Simulation summary

compound	case	functional	remark	ΔZPE of reaction (separated reactants → product) [eV]
W(110), with half a layer of O in threefold hollows (2×1)	reaction WF6 → WF5* + F* (dissociative adsorption), 1.13 nm² cell	r²SCAN+rVV10	a structure isn't fully relaxed	-0.01